Rb2NiBr5 in I4mm | r²SCAN+U+rVV10 | electron mass (in the ab plane) 1.1 m_e | electron mass (along c) 17 m_e
Li2Be2S3 in C2/c | DFT-r2SCAN | electron mass (at 13° from c) 0.44 m_e | electron mass (along b) 0.82 m_e | electron mass (at 13° from the normal to the bc plane) 1.3 m_e
Sr3ScSb3 in P21/c | r²SCAN+rVV10 | electron mass (at 7° from [101]) 3.6 m_e | electron mass (at 23° from a) 4.6 m_e | electron mass (along b) 7.6 m_e
CsYPuI6 in P312 | r²SCAN+rVV10 | electron mass (in the ab plane) 5.7 m_e | electron mass (along c) 6.9 m_e
Mg2Nb2O7 in P-1 | DFT-r2SCAN | electron mass (at 44° from the normal to the ac plane) 3.6 m_e | electron mass (at 39° from the normal to the bc plane) 5.6 m_e | electron mass (at 30° from c) 13 m_e
KTl3Mo2O8 in P-3m1 | DFT-r2SCAN | electron mass (in the ab plane) 1.6 m_e | electron mass (along c) 1.8 m_e
MgSnGeO5 in C2/c | DFT-r2SCAN | electron mass (at 13° from the normal to the ab plane) 0.32 m_e | electron mass (across that direction) 0.33 m_e
(NH4)2CuBr4·2H2O in P42/mnm | r²SCAN+rVV10 | electron mass (in the ab plane) 41 m_e | electron mass (along c) 25 m_e
Y2Mn3Sb3O14 in C2/m | r²SCAN+U | electron mass (normal to the bc plane) 1.9 m_e | electron mass (along b) 2.9 m_e | electron mass (along c) 35 m_e
SrCaNF in R3m | DFT-r2SCAN | electron mass (in the ab plane) 0.42 m_e | electron mass (along c) 0.50 m_e
CsRbAl2Br8 in R-3 | r²SCAN+rVV10 | electron mass (in the ab plane) 0.37 m_e | electron mass (along c) 0.42 m_e
Cs3Y2PuTe6 in C2/m | r²SCAN+rVV10 | electron mass (along b) 6.2 m_e | electron mass (at 6° from a) 20 m_e
SnI2 (tin(II) iodide) in P63mc | r²SCAN+rVV10 | electron mass (in the ab plane) 0.27 m_e | electron mass (along c) 1.6 m_e
Fe2VS3 in P21/m | r²SCAN+rVV10 | electron mass (along b) 4.5 m_e | electron mass (at 2° from c) 5.5 m_e
LiAgMnI4 in I-4 | r²SCAN+U+rVV10 | electron mass (in the ab plane) 1.0 m_e | electron mass (along c) 0.99 m_e
HfTiN2Br2 in Pmm2 | r²SCAN+rVV10 | electron mass (along a) 0.32 m_e | electron mass (along b) 0.41 m_e